Simulation summary

[RPBE] Au replacing Cu at the Σ5 [001](210) symmetrical tilt boundary of fcc Cu, Au at one atom per 0.14 nm² of GB, loading along the GB normal at 0 K, no Poisson relaxation, 30-site bicrystal cell, narrowest dimension 3.6 Å, GB separation 12 Å, strain from clean bicrystal length L_0, σ > 0 in tension (remark: not fully relaxed): tensile stress at 21.75% strain = 9.7 GPa, tensile stress at 22.5% strain = 10.2 GPa, tensile stress at 24% strain = 10.2 GPa, tensile stress at 27% strain = 10.3 GPa, tensile stress at 30% strain = 9.6 GPa